Calculated properties

rutile-type MoO2, (110)-oriented surface, 6.9-Å-thick slab
functional: hybrid DFT (HSE06)
calculated VBM–CBM gap: 0.00 eV

alpha2-Ti3Al, (10-11)-oriented surface, 6.7-Å-thick slab
functional: hybrid DFT (HSE06)
calculated VBM–CBM gap: 0.00 eV
experiment: bulk Ti3Al (P63/mmc): band gap = 0 eV (metallic, no gap)

Pt4Au in No. 87, (110)-oriented surface, 13.3-Å-thick slab
functional: HISS
calculated VBM–CBM gap: 0.00 eV

MgZr, (001) film, about 10 Å thick ({100} on the underlying cubic axes)
functional: DFT (PBEsol)
calculated VBM–CBM gap: 0.00 eV

Mg3MoN4 in No. 12
functional: HISS
calculated VBM–CBM gap: 3.44 eV

Rb2TlBr3 in No. 71, (001)-oriented surface, 7.2-Å-thick slab
functional: hybrid DFT (HSE06)
calculated VBM–CBM gap: 4.21 eV

YScTa2O8 in No. 3
functional: GW (G0W0 from r2SCAN)
calculated VBM–CBM gap: 6.15 eV

ZrPdAg in No. 107, (110)-oriented surface, 4.9-Å-thick slab
functional: hybrid DFT (HSE06)
calculated VBM–CBM gap: 0.00 eV

Hf2Zr2NbN5 in I4mm, (110) surface, 9.0 Å film
functional: hybrid DFT (HSE06)
calculated VBM–CBM gap: 0.00 eV

Zn6S5Te in No. 5, (100)-oriented surface, 11.6-Å-thick slab
functional: HISS
calculated VBM–CBM gap: 3.37 eV

LiLuS2 in No. 141
functional: HISS+SOC
calculated VBM–CBM gap: 3.37 eV

Hf4O, slab model of the (010) surface, around 14 Å in thickness
functional: HSE12s
calculated VBM–CBM gap: 0.00 eV

BaLa2Zn3 in No. 123, (110)-oriented surface, 10.7-Å-thick slab
functional: hybrid DFT (HSE06)
calculated VBM–CBM gap: 0.00 eV

Zr5In3, slab model of the (110) surface, film thickness ca. 8 Å, Miller indices {101} in the underlying tetragonal lattice, Ga substitution at the outermost In positions
functional: hybrid DFT (HSE06)
calculated VBM–CBM gap: 0.00 eV

Sr2In3Bi2 in C2/m, (110) surface, 14.2 Å film
functional: hybrid DFT (HSE06)
calculated VBM–CBM gap: 0.00 eV

Y2Hf2Ir3 in No. 166, (10-11)-oriented surface, 11.7-Å-thick slab
functional: DFT (LDA)
calculated VBM–CBM gap: 0.00 eV

La4SbTe3 in No. 12
functional: hybrid DFT (HSE06)
calculated VBM–CBM gap: 0.00 eV

Ba2CuAsO in No. 11
functional: hybrid DFT (HSE06)
calculated VBM–CBM gap: 1.27 eV

VSCl in No. 12, 2D sheet, 1 ML
functional: DFT (LDA)
remark: doubtful: the cells may be in different spin or electronic states, so their differences needn't come from the stated change
calculated VBM–CBM gap: 0.00 eV

Sr2Zn3O5 in No. 71, (010)-oriented surface, 4.2-Å-thick slab
functional: DFT (LDA)
calculated VBM–CBM gap: 1.99 eV

Pd5Ag in No. 123
functional: HISS
calculated VBM–CBM gap: 0.00 eV

Ba2Ag in No. 164, (10-10)-oriented surface, 8.2-Å-thick slab
functional: DFT (PBEsol)
calculated VBM–CBM gap: 0.00 eV

V4AlC2P in No. 187
functional: DFT (LDA)
calculated VBM–CBM gap: 0.00 eV

ordered Al0.25Sc0.5In0.25N in No. 10
functional: DFT (PBEsol)
calculated VBM–CBM gap: 1.35 eV